Computed values

We ran HSE on a slab model of the (100) surface of Sr$_2$IrO$_3$ (film thickness ~7 Å, plane indexed on the ordered lattice, Rh replacing the outermost Ir atoms) and found that its largest single-site spin moment (m$_{max}$) is 0.574 μ_B. When a $\mathrm{Cr_{Si}}$ center in beta-lutetium disilicate (1 out of 6) is calculated with r²SCAN (remark: doubtful: two programs disagree under PBEsol), the largest single-site spin moment (m$_{max}$) is 1.609 μ_B. When trirutile-type nickel tantalate (001) (18.0 Å thick film) is calculated with HSEsol, the largest single-site spin moment (m$_{max}$) is 1.751 μ_B. When monoclinic Ni$_5$O$_8$ [#12] is calculated with r2SCAN+rVV10 (remark: not the ground state), the largest single-site spin moment (m$_{max}$) is 1.560 μ_B. When the (0001) face of hexagonal neptunium(III) iodide (NpI$_3$) [#176] (9.1 Å thick film) is calculated with GGA-PBEsol (remark: not the ground state), the largest single-site spin moment (m$_{max}$) is 3.872 μ_B. When a double perovskite La₂ZnIrO₆(010) slab (11.5 Å thick layer) is calculated with HSE12s, the largest single-site spin moment (m$_{max}$) is 0.599 μ_B. Measurements on Ca2MnO4 (K2NiF4 type) find an ordered moment of 2 μB (for Mn, neutron diffraction). When orthorhombic dicalcium manganate (Ca$_2$MnO$_4$) [#64] is calculated with TASK (remark: not the ground state), the largest single-site spin moment (m$_{max}$) is 2.988 μ_B. When monoclinic LiFeMoO$_4$Cl [#11] is calculated with r²SCAN, the largest single-site spin moment (m$_{max}$) is 3.474 μ_B. We ran GGA-PBEsol on tetragonal Cs$_6$Tl$_3$Ti$_3$Br$_{17}$Cl [#107] and found that its largest single-site spin moment (m$_{max}$) is 0.877 μ_B. We ran B1WC on a $\mathrm{Te_{I}}$ center (3-fold site) in orthorhombic strontium diiodide (SrI$_2$) [#61] (1 out of 16) (remark: doubtful: differences from other cells or methods may come from unequal k-meshes, smearings or other settings) and found that its largest single-site spin moment (m$_{max}$) is 0.562 μ_B. When orthorhombic Cs$_2$RbMnO$_4$ (100) [#44] (15.7 Å thick film) is calculated with GGA-PBEsol, the largest single-site spin moment (m$_{max}$) is 1.447 μ_B. When a $\mathrm{Va_{In}}^{×}$ center (site 1 of 3) in monoclinic In$_3$GaAl$_3$P$_7$ [#8] (calculated in a cell of 42 atoms) is calculated with GAM, the largest single-site spin moment (m$_{max}$) is 0.356 μ_B.